Calculated properties

α-quartz SiO2(0001) with 9.7 geminal silanols per nm², etch step (*O)Si(OH)3 + H2O(g) + H2O(g) → *OH + H2O(g) + Si(OH)4(g) (H2O breaking the last Si-O back bond, with a second H2O as the proton's relay; once the site has reacted with 1 H2O), 1.44 nm² cell by HSE06-D3(BJ)//r²SCAN+rVV10 with a CCSD(T) cluster correction (remark: not checked against measurements) -> co-adsorption energy of both molecules before reaction (negative if bound) -1.21 eV